Calculated properties

HSE06 ΔSCF on r²SCAN geometries gives the point defect Zn_Ti in anatase (titanium dioxide) (charge 0, atom: Zn with 5 O at 1.94 to 2.15 Å, part of the defect) (remark: such values missed their lab check, which had only other elements; metastable, as the same atoms form a lower defect) a Zn 2p binding energy minus that of zinc substituting for titanium in charge state -2 of 0.50 eV.